Calculated properties

* CeZnGe (space group P6₃/mmc, #194): optB86b-vdW density of states within about 0.2 eV of the Fermi level 2.608 states/eV per atom, spin polarisation near the Fermi level 62.55 %, largest spin moment on one atom 0.687 μB
* C15 HfMo₂: r2SCAN lowest optical phonon at the zone centre (negative if imaginary) 142.7 cm⁻¹
* PbSnO₂Br₂ (space group P4mm, #99): PBEsol density of states within about 0.2 eV of the Fermi level 0.476 states/eV per atom
* InAlCl6 (space group C2): PET-OMat-S+D3(BJ) (machine-learned potential) volume 24.6 Å³ per atom
* silicon(IV) selenide (space group P2₁/c, #14), in the SiS₂ lattice: r2SCAN mean electron mass 0.65 electron masses
* HgCu₅ (space group Amm2, #38): r2SCAN+D4+SOC energy of formation 0.11 eV per atom
* Rh4NiAgAl6 (space group C2/m): r2SCAN mean distance from the Ag site to its 14 nearest neighbours 2.785 Å
* Ba4O2TeSe (space group Amm2): SG4 mean electron mass 0.40 electron masses
* Mn₃Fe₃Pt₂Ni₂ (space group P4mm, #99), under 6 GPa: PBEsol lattice constant a 2.687 Å, lattice constant c 16.45 Å, density 11.75 g/cm³, mean distance to the nearest neighbour 2.464 Å, shortest distance from Pt to its first shell of neighbours 2.610 Å, longest distance from Pt to its first shell of neighbours 2.687 Å
* Co₄P₄Se₃S (space group R3, #146), (11-20)-plane biaxial strain: +1%: HSE06 theoretical smallest direct gap 2.108 eV, energy relative to the unstrained cell 2.875 meV/atom, mean in-plane stress, positive in tension 3.361 GPa
* Sr₂CaAl₇ (space group P-4m2, #115): PBEsol density 2.785 g/cm³, mean distance to the nearest neighbour 2.846 Å, lattice constant a 4.516 Å, lattice constant c 11.82 Å, mean distance from the Ca site to its 4 nearest neighbours 2.895 Å
* BiInO3 (space group Pnma): r2SCAN bulk modulus 149 GPa
* LiLu₂NbO₆ (space group P2₁/c, #14), (010)-plane biaxial strain: -0.8%: r2SCAN energy relative to the unstrained cell 0.786 meV/atom, mean in-plane stress, positive in tension -1.371 GPa
* Sr2ZrNbO6 (space group Fm-3m): r2SCAN lattice constant a 8.183 Å, density 5.520 g/cm³, mean distance to the nearest neighbour 2.193 Å
* Cr₃W₆Ta₂ (space group C2/m, #12): r2SCAN mean distance from the Ta site to its 14 nearest neighbours 2.903 Å
* CrAsS₂ (space group C2/m, #12): SevenNet-l3i5 (machine-learned potential) (remark: doubtful: it relaxed to a cell whose proportions differ from the given one's by over 8%) shear modulus (Hill average) 30.80 GPa, Young's modulus (Hill average) 85.00 GPa, highest zone-centre vibration of the computed cell 468.8 cm⁻¹, Poisson's ratio (Hill average) 0.380, longitudinal speed of sound in a polycrystal 5.827 km/s, transverse speed of sound in a polycrystal 2.566 km/s
* ordered Si₁.₅Ge₀.₅C₃ (space group Cm, #8): r2SCAN median energy of the optical transitions 7.402 eV
* CuCd2ScTe4 (space group Ama2): PBEsol mean electron mass 0.85 electron masses
* YCu₂Sn₂ (space group P4/nmm, #129), (001)-plane biaxial strain: +2%: HSE06 (remark: doubtful) density of states within about 0.2 eV of the Fermi level 0.254 states/eV per atom, energy relative to the unstrained cell 6.136 meV/atom
* C₂H₄N₂O₂ (space group P2₁/c, #14), under 1.5 GPa: DD-RSH-CAM theoretical smallest direct gap 6.937 eV
* Bi₂TeO₆ (space group Cmce, #64), under 9 GPa: PBEsol mean electron mass 0.47 electron masses
* platinum (space group R-3m, #166): MS2 theoretical band gap 0.00 eV [measured: Pt (Fm-3m): band gap 0 eV (a metal, no gap)]
* C₁₈H₁₀Se₂ (space group P2₁/c, #14): DD-PBE0 theoretical smallest direct gap 3.671 eV
* NaSrCoH₆ (space group F-43m, #216): MACE-MPA-0 (machine-learned potential) energy of formation -0.47 eV per atom
* Re₃Se₂Te₄ (space group P3m1, #156): r2SCAN+D3(BJ) volume 25.0 Å³ per atom
* SrMg₂Te₃ (space group P-3m1, #164): PBEsol mean electron mass 0.27 electron masses
* Fe₄PdAl₅ (space group P4/mmm, #123): PET-OMat-S (machine-learned potential) energy of formation -0.45 eV per atom
* CoNi₂Pb (space group P4/mmm, #123): LDA theoretical band gap 0.00 eV
* Pb4SnSe2Te3 (space group R-3m), +2.25% biaxial strain in the (0001) plane, other dimensions held: GFN1-xTB (tight binding) energy relative to the unstrained cell 17.63 meV/atom, mean in-plane stress, positive in tension 4.371 GPa
* Na₂H₁₆SO₁₂ (space group P-1, #2), (001)-plane biaxial strain: +0.75%: HSE06+D3 theoretical band gap 7.14 eV
* NiIr₂Se₄ (space group C2/m, #12): LDA (remark: doubtful: it includes the strain energy of another functional's geometry) energy of formation -0.20 eV per atom
* Mg₂Zn₄SeTe₅ (space group P3m1, #156): LDA energy of formation -0.55 eV per atom